Calculated properties

Within r2SCAN, Sn3Au5Sr2 (Ibam) is found to have a calculated band gap of 0.00 eV.

C12H11CdN9O3 (C2) was studied in r2SCAN+rVV10, where its calculated band gap equals 2.94 eV.

BaNiNpO6 (C2) was studied in r2SCAN+U, where its calculated band gap equals 1.12 eV.

BaCuAsF (P4/nmm) was studied in HSE06, where its calculated band gap equals 0.00 eV.

KRbSb2O4 (C2) was studied in HSE06, where its calculated band gap equals 3.10 eV.

NbMnRh6 (P4/mmm) was studied in r2SCAN, where its calculated band gap equals 0.00 eV.

Within HSE06, LaCm(PO4)2 (I-4m2) is found to have a calculated band gap of 6.90 eV.

AlInPt (Pnma) was studied in r2SCAN, where its calculated band gap equals 0.00 eV.

Within HSE06, Pt2CdK2O6 (C2/m) is found to have a calculated band gap of 3.18 eV.

C8H5F6NO4S2 (Fdd2) was studied in r2SCAN+rVV10, where its calculated band gap equals 4.61 eV.

FeZnAg2O4 (P2/m) was studied in HSE06, where its calculated band gap equals 0.00 eV.

LiHgUCl6 (P312) was studied in r2SCAN+rVV10, where its calculated band gap equals 1.06 eV.